Computed values

cubic thallium cadmium fluoride was studied in PBEsol (remark: doubtful: two programs disagree under PBEsol), where its ΔH_f equals -2.0 eV/atom.

Within r2SCAN, Li2CdSiS2Te2 (space group C2) is found to have a ΔH_f of -0.9 eV/atom.